Computed values

CaI2 [P-3m1] / DFT-PBE / cell volume per atom 46.9 Å3/atom
Nb2HgC [P63/mmc], no spin / DFT (r2SCAN) / cell volume per atom 15.7 Å3/atom
F₆RbW [R-3m] / DFT-PBE / cell volume per atom 18.5 Å3/atom
Li4NiSbO6 [C2] / r2SCAN+U / cell volume per atom 9.0 Å3/atom
InCr2O4 [Fd-3m] / DFT (r2SCAN) / cell volume per atom 11.7 Å3/atom
AlCuLa₂O₆ [R-3] / DFT (r2SCAN) / cell volume per atom 11.3 Å3/atom
rhombohedral Cr2S3 [R-3] / DFT (r2SCAN) / cell volume per atom 17.2 Å3/atom
BC [C2/m] / hybrid DFT (HSE06) / cell volume per atom 7.7 Å3/atom